crystal & space group & system & functional & CBM depth below vacuum [eV] \\
\hline
BeHgS2 & Pna21 & (100) surface, 16.0 Å film & HSE12s & 3.90 \\